Calculated properties

VN [P-6m2], interstitial Ti | r2SCAN meta-GGA (remark: not checked against measurements; it pushes an atom of V off its site) | Ti defect formation energy (reference: elemental bulk Ti) 8.90 eV
SiHCl3(ads) → SiCl3(ads) + H(ads) on Si-terminated PtSi(011), axes b < a < c, at an Cl precoverage of 6.3 nm⁻², slab area 1.58 × 10⁻¹⁴ cm² per cell | rev-vdW-DF2 (remark: this method missed its lab check on clean surfaces' barriers; the surface itself rearranges; the clean surface was searched harder than the layer) | transition-state energy relative to that on the clean surface, both referenced to the gas phase 1.18 eV
wurtzite AlN [P63mc], B on Al's site next to a vacancy of N, net spin 1 μB at charge 0 and 0 μB at charge -1 | HISS (remark: this method missed its lab check) | E(0/-) - E_VBM 5.24 eV | E_CBM - E(0/-) 1.38 eV
Ge(100)-2×1 saturated with one OH and one H per dimer (OH groups aligned on one side of the row), band of the antisymmetric C-H stretch of CH3 bonded to N (the 2nd highest in wavenumber of 3 such; one mode per cell) at the reacting site after the step O-H* + Hf(NEtMe)4 → O-Hf(NEtMe)3* + HNEtMe, computational cell 1.3 nm² in area | r2SCAN+rVV10 (remark: not checked against measurements; the product may have lower forms) | surface-normal component of the infrared intensity per cell 0.1 km/mol
wurtzite GaN [P63mc, hexagonal], defect pair of beryllium at the gallium position and manganese at the gallium position, charge -1, spin 2, about Cs symmetry, nucleus: Ga with 4 N at 1.93 to 1.95 Å, 3.19 Å from the atom with the most spin, mean of 2 alike | PBEsol on HSE06 geometries (remark: the isotropic part lacks core polarization) | gallium-69 contact hyperfine constant 15.1 MHz | anisotropic part (A∥ − a_iso)/2 of the ⁶⁹Ga hyperfine interaction 0.86 MHz
reaction Ir(cod)Cp(g) + 23/5 N2H4(g) → Ir(s) + 46/5 HCN(g) + 11/2 H2(g) + 19/5 CH4(g), cod: 1,5-cyclooctadiene | ωB97M-V with measured sublimation enthalpies (remark: this method missed its lab check) | 298 K reaction enthalpy 3.95 eV
V on 1L 1T-ZrS2 (one adsorbed atom) | transition-state theory on r2SCAN+rVV10 (remark: this method missed its lab check on barriers; may depend on the cell and k-mesh) | k_hop per path along the easiest direction (T = 25 °C) 0.041 s⁻¹ | k_hop per path along the easiest direction (T = 100 °C) 28 s⁻¹ | k_hop per path along the easiest direction (T = 250 °C) 49000 s⁻¹ | k_hop per path along the easiest direction (T = 400 °C) 3.1e+06 s⁻¹
m-phase HfO2(001) on an amorphous SiO2 layer, Hf atom (bonded to 5 O at 1.96 to 2.17 Å; 6.1 Å from the defect's centre; 1.2 Å into the monoclinic HfO2 from the interface) at an O vacancy with added 2 H (charge +4; 0.5 Å into the amorphous SiO2 from the interface) in a stack | HSE06 hybrid DFT (remark: one small model of the interface; atoms move off their sites; the passivant doesn't stay bonded at the defect) | IAO-derived net atomic charge q(Hf) in the ground state 1.60 e